Simulation summary

NbCuSi in No. 62 was studied in r²SCAN, where its average Bader volume per Nb atom equals 14.3 Å³, its average Bader volume per Cu atom equals 12.5 Å³ and its average Bader volume per Si atom equals 15.0 Å³.

Within r²SCAN, the Mössbauer signal from 121Sb nuclei in LaTaRh2Sb2 in No. 31 is found to have an average isomer shift relative to InSb of 1.88 mm/s.

Within r²SCAN, Sc5Se4S in I4/m is found to have a N(E_F) of 0.38 per eV per atom.

Within HSE, Cs2TlHg2F7 in No. 139 is found to have a theoretical energy gap of 3.57 eV.